PBE predicts that YAu6In in #25 has a shear elastic modulus of 17.6 GPa and a tensile modulus of 50 GPa. PBE0 gives BaSrZn4P4 in P4/mmm a calculated min. direct gap of 1.24 eV and a crystallographic density Dx of 4.87 g/cm3. r²SCAN+rVV10 predicts that ordered Rb0.2K0.8Cl in #12 has an atomic volume of 31.2 Å^3/atom. r2SCAN predicts that LuRh4Zn3 in Im-3m has a net magnetic moment μ of 0.00 μB/atom.